First-principles data

## Cu$_4$Mo$_5$O$_{17}$ (P-1)
DFT (r2SCAN) results
Cu 3d electron count per atom (filled states): 9.6
occupied Cu 3d band center relative to the valence band maximum: -0.99 eV
Mo 4d electron count per atom (filled states): 3.5
occupied Mo 4d band center relative to the valence band maximum: -5.99 eV
O 2p electron count per atom (filled states): 4.8
occupied O 2p band center relative to the valence band maximum: -4.90 eV

## Eu2BiNbO6 (C2/m)
DFT (r2SCAN) results
Eu 5d electron count per atom (filled states): 0.8
occupied Eu 5d band center relative to the valence band maximum: -5.54 eV
Eu 4f electron count per atom (filled states): 6.9
occupied Eu 4f band center relative to the valence band maximum: -0.15 eV
Bi 6s electron count per atom (filled states): 1.7
occupied Bi 6s band center relative to the valence band maximum: -10.50 eV

## SrLaFeSnO$_6$ (Pc)
r2SCAN+U results
Sn 5s electron count per atom (filled states): 0.6
occupied Sn 5s band center relative to the valence band maximum: -6.68 eV
Sn 5p electron count per atom (filled states): 0.9
occupied Sn 5p band center relative to the valence band maximum: -3.92 eV
O 2p electron count per atom (filled states): 5.1
occupied O 2p band center relative to the valence band maximum: -2.12 eV

## pašavaite (Pd$_3$Pb$_2$Te$_2$)
DFT (r2SCAN) results
Te 5s electron count per atom (filled states): 1.8
band center ε_5s − E$_F$ of occupied Te states: -11.66 eV
Te 5p electron count per atom (filled states): 4.2
band center ε_5p − E$_F$ of occupied Te states: -3.22 eV

## Ca$_2$Ag$_5$Al$_5$ (Pmmm)
DFT (r2SCAN) results
Ag 4d electron count per atom (filled states): 9.8
band center ε_4d − E$_F$ of occupied Ag states: -5.58 eV
Al 3p electron count per atom (filled states): 2.7
band center ε_3p − E$_F$ of occupied Al states: -3.08 eV

## BaLa5In4 (P4/mmm)
DFT (r2SCAN) results
Ba 5p electron count per atom (filled states): 5.9
band center ε_5p − E$_F$ of occupied Ba states: -14.22 eV
La 5d electron count per atom (filled states): 2.2
band center ε_5d − E$_F$ of occupied La states: -1.45 eV
La 4f electron count per atom (filled states): 0.1
band center ε_4f − E$_F$ of occupied La states: -0.90 eV

## Sr$_3$AsN (Imma)
r2SCAN+rVV10 results
As 4s electron count per atom (filled states): 1.8
occupied As 4s band center relative to the valence band maximum: -9.71 eV
As 4p electron count per atom (filled states): 4.9
occupied As 4p band center relative to the valence band maximum: -1.68 eV
N 2p electron count per atom (filled states): 4.9
occupied N 2p band center relative to the valence band maximum: -1.06 eV

## cubic double perovskite barium yttrium ruthenate
DFT (r2SCAN) results
O 2p electron count per atom (filled states): 5.0
occupied O 2p band center relative to the valence band maximum: -2.55 eV

## orthorhombic Li$_2$NiO$_2$
r2SCAN+U results
Ni 3d electron count per atom (filled states): 8.4
occupied Ni 3d band center relative to the valence band maximum: -1.84 eV
O 2p electron count per atom (filled states): 5.3
occupied O 2p band center relative to the valence band maximum: -3.59 eV

## CsTaWO$_6$ (Imma)
DFT (r2SCAN) results
Cs 5p electron count per atom (filled states): 6.0
occupied Cs 5p band center relative to the valence band maximum: -6.18 eV
Ta 5d electron count per atom (filled states): 2.3
occupied Ta 5d band center relative to the valence band maximum: -3.34 eV
W 5d electron count per atom (filled states): 3.0
occupied W 5d band center relative to the valence band maximum: -4.17 eV

## V$_5$Te$_4$ (C2/m)
DFT (r2SCAN) results
V 3d electron count per atom (filled states): 3.9
band center ε_3d − E$_F$ of occupied V states: -2.00 eV
Te 5s electron count per atom (filled states): 1.8
band center ε_5s − E$_F$ of occupied Te states: -12.27 eV
Te 5p electron count per atom (filled states): 4.5
band center ε_5p − E$_F$ of occupied Te states: -3.96 eV

## WMnB (C2/m)
DFT (r2SCAN) results
W 5d electron count per atom (filled states): 5.0
band center ε_5d − E$_F$ of occupied W states: -3.40 eV
Mn 3d electron count per atom (filled states): 5.7
band center ε_3d − E$_F$ of occupied Mn states: -2.79 eV
B 2p electron count per atom (filled states): 2.7
band center ε_2p − E$_F$ of occupied B states: -5.54 eV

## VMn$_6$Ge (P4/mmm)
DFT (r2SCAN) results
V 3d electron count per atom (filled states): 4.0
band center ε_3d − E$_F$ of occupied V states: -2.05 eV
Mn 3d electron count per atom (filled states): 5.6
band center ε_3d − E$_F$ of occupied Mn states: -3.36 eV
Ge 4s electron count per atom (filled states): 1.6
band center ε_4s − E$_F$ of occupied Ge states: -9.45 eV

## Cu3(TeO3)2Br2 (C2/m)
r2SCAN+U+rVV10 results
Cu 3d electron count per atom (filled states): 9.2
occupied Cu 3d band center relative to the valence band maximum: -3.33 eV
Te 5s electron count per atom (filled states): 1.4
occupied Te 5s band center relative to the valence band maximum: -8.69 eV
Te 5p electron count per atom (filled states): 2.0
occupied Te 5p band center relative to the valence band maximum: -4.31 eV

## ZrFePd6 (P4/mmm)
DFT (r2SCAN) results
Zr 4d electron count per atom (filled states): 2.8
band center ε_4d − E$_F$ of occupied Zr states: -3.09 eV
Fe 3d electron count per atom (filled states): 6.3
band center ε_3d − E$_F$ of occupied Fe states: -4.27 eV
Pd 4d electron count per atom (filled states): 9.3
band center ε_4d − E$_F$ of occupied Pd states: -2.98 eV

## BaCdAs$_2$O$_7$ (P-1)
DFT (r2SCAN) results
As 4p electron count per atom (filled states): 1.2
occupied As 4p band center relative to the valence band maximum: -4.40 eV
O 2p electron count per atom (filled states): 5.1
occupied O 2p band center relative to the valence band maximum: -2.11 eV

## RuTa$_2$(P$_2$O$_7$)$_3$ (P2$_1$/c)
DFT (r2SCAN) results
Ru 4d electron count per atom (filled states): 6.6
occupied Ru 4d band center relative to the valence band maximum: -0.97 eV
Ta 5d electron count per atom (filled states): 2.1
occupied Ta 5d band center relative to the valence band maximum: -8.17 eV
P 3p electron count per atom (filled states): 0.9
occupied P 3p band center relative to the valence band maximum: -8.79 eV

## Ce$_3$NiSiS$_7$ (P6$_3$)
DFT (r2SCAN) results
Ce 5d electron count per atom (filled states): 1.8
Ce 4f electron count per atom (filled states): 1.2
band center ε_4f − E$_F$ of occupied Ce states: -0.54 eV
Ni 3d electron count per atom (filled states): 8.8
band center ε_3d − E$_F$ of occupied Ni states: -1.57 eV
Si 3p electron count per atom (filled states): 2.1

## Rb$_2$K$_6$Au$_2$O (P-31m)
DFT (r2SCAN) results
Rb 4p electron count per atom (filled states): 6.0
band center ε_4p − E$_F$ of occupied Rb states: -13.70 eV
K 3p electron count per atom (filled states): 5.9
band center ε_3p − E$_F$ of occupied K states: -15.69 eV
Au 5d electron count per atom (filled states): 9.9
band center ε_5d − E$_F$ of occupied Au states: -4.10 eV

## YAm$_4$O$_9$ (Imm2)
DFT (r2SCAN) results
Y 4d electron count per atom (filled states): 1.2
band center ε_4d − E$_F$ of occupied Y states: -3.98 eV
Am 6d electron count per atom (filled states): 1.2
band center ε_6d − E$_F$ of occupied Am states: -4.31 eV
Am 5f electron count per atom (filled states): 6.0
band center ε_5f − E$_F$ of occupied Am states: -1.46 eV

## NpB2C (R-3m)
DFT (r2SCAN) results
Np 6d electron count per atom (filled states): 2.2
band center ε_6d − E$_F$ of occupied Np states: -4.28 eV
Np 5f electron count per atom (filled states): 4.0
band center ε_5f − E$_F$ of occupied Np states: -1.15 eV
B 2p electron count per atom (filled states): 2.3
band center ε_2p − E$_F$ of occupied B states: -4.75 eV

## RbKFeCl$_4$ (P2$_1$)
r2SCAN+U+rVV10 results
Cl 3p electron count per atom (filled states): 5.7
occupied Cl 3p band center relative to the valence band maximum: -2.54 eV

## Ta$_6$Mo$_5$Ga (Immm)
DFT (r2SCAN) results
Ta 5d electron count per atom (filled states): 3.9
band center ε_5d − E$_F$ of occupied Ta states: -2.22 eV
Mo 4d electron count per atom (filled states): 5.3
band center ε_4d − E$_F$ of occupied Mo states: -2.11 eV
Ga 4s electron count per atom (filled states): 1.1
band center ε_4s − E$_F$ of occupied Ga states: -7.41 eV

## La2Rh4Bi3Sb (P-4m2)
DFT (r2SCAN) results
Bi 6s electron count per atom (filled states): 1.6
band center ε_6s − E$_F$ of occupied Bi states: -11.63 eV
Bi 6p electron count per atom (filled states): 3.2
band center ε_6p − E$_F$ of occupied Bi states: -3.58 eV
Sb 5s electron count per atom (filled states): 1.5
band center ε_5s − E$_F$ of occupied Sb states: -10.01 eV